## dimerized Ge(100)-(2×1) slab with one Ge–OH and one Ge–H bond per dimer (all Ge–OH on the same side of the row), band of the torsion of OH bonded to Ge (the lower in wavenumber of 2 such; one mode per cell) at the reacting site after the step O-H* + SiMe3(NMe2) → O-SiMe3* + HNMe2, 1.3 nm² supercell
DFT-PBEsol results
remark: not checked against measurements; the product may have lower forms
infrared intensity I⊥ (per cell, field perpendicular to the surface plane): 1.6 km/mol

## zinc-blende aluminum arsenide, Fe at the Al position (Fe_Al), net charge: -1, unpaired electrons: 4, free-carrier scattering omitted
r²SCAN + T-matrix and Boltzmann transport results
remark: this method missed its lab check on dopants that give free carriers; the defect's scattering is probably a little low; leaves out scattering by the defect's spin or reorientation
lattice thermal conductivity at room temperature for a defect concentration of 1 × 10¹⁷ cm⁻³: 100 W/m-K
lattice thermal conductivity at room temperature for a defect concentration of 1 × 10¹⁸ cm⁻³: 98.4 W/m-K
lattice heat conductivity for 1 × 10¹⁹ defects per cubic centimeter at room temperature: 84.4 W/m-K
lattice thermal conductivity at room temperature for a defect concentration of 1 × 10²⁰ cm⁻³: 47.5 W/m-K
phononic thermal conductivity at room temperature with 1 × 10²¹ defects per cubic centimetre: 19.5 W/m-K

## HF2⁻-mediated Si–N bond breaking in the SiH(OH)2-NHSiH3 cluster model of silicon nitride in water, 3 additional explicit H₂O, etchant at 1 mol L⁻¹, associative reaction path
ωB97M-V/C-PCM//B3LYP-D4 results
remark: this method missed its lab check; ωB97M-V's Si-N barriers are far below those from measured etch rates
ΔG‡ at 25 °C (maximum rise in G from the reactants or any prior minimum): 60.3 kJ/mol
log10 of the reaction rate per bond in 1/s from the Eyring equation at 25 °C with 1 M etchant: 2.2

## the aqueous equilibrium [NbO(OH)3(H2O)2] + C3H4O4 ⇌ [NbO(C3H2O4)(OH)(H2O)2] + 2 H2O, ligand, in any protonation state: malonate
r²SCAN-D4/SMD//B3LYP-D4 with 12 explicit outer waters results
remark: not checked against measurements, and ωB97M-V/SMD's mean absolute error on binding constants is 1.8 log units
log Keq at 25 °C: 4.8

## α-cristobalite SiO2(101) surface with a single-silanol density of 4.9 nm⁻², reaction O-Ru(C5H5)* + H2O → O-Ru(OH)* + CpH (co-reactant's ligand exchange; following O-H* + RuCp2 → O-Ru(C5H5)* + CpH; the grafted Ru is bonded to one O and one OH of the surface), surface cell area 1.63 nm²
transition-state theory on rev-vdW-DF2//r²SCAN+rVV10 results
remark: r2SCAN+rVV10 missed its lab check on barriers; a lower path may exist; a spin crossing wasn't calculated; the products lie above the transition state
base-10 logarithm of the per-site rate (s⁻¹, per free site) of barrier crossing from the gas at 1 Torr and 200 °C: -0.9
base-10 logarithm of the per-site rate (s⁻¹, per free site) of barrier crossing from the gas at 1 Torr and 300 °C: -0.5
base-10 logarithm of the per-site rate (s⁻¹, per free site) of barrier crossing from the gas at 1 Torr and 400 °C: -0.3
log10 k_ads→TS (k in s⁻¹) at 100 °C: -1.7
log10 k_ads→TS (k in s⁻¹) at 200 °C: 1.2
log10 k_ads→TS (k in s⁻¹) at 300 °C: 3.0

## CH2CHCHCH2O adsorbed on the Ir(211) surface
rev-vdW-DF2 results
remark: this method missed its lab check
E_form (ref. CH4(g), H2O(g), H2(g)): 1.99 eV

## cubic boron arsenide (F-43m, cubic), interstitial H atom (H_i), q = -1, defect density 1×10²⁰ cm⁻³, without phonon-carrier scattering
r²SCAN + T-matrix and Boltzmann transport results
remark: this method missed its lab check on dopants that give free carriers
lattice thermal conductivity (T = 300 K, boundary mean free path Λb = 20 nm): 20.3 W/m-K
lattice thermal conductivity (T = 300 K, boundary mean free path Λb = 100 nm): 58.5 W/m-K
lattice thermal conductivity (T = 300 K, boundary mean free path Λb = 1000 nm): 121 W/m-K

## ditantalum nitride (P-31m, trigonal), interstitial O atom (O_i), minimum-energy position, for H2O decomposing to dissolved O and free H2
PBEsol on rescaled r²SCAN geometries results
remark: not checked against measurements
solution energy without ZPE correction: 0.84 eV
zero-point-corrected dissolution energy (zero-point term from r²SCAN): 0.61 eV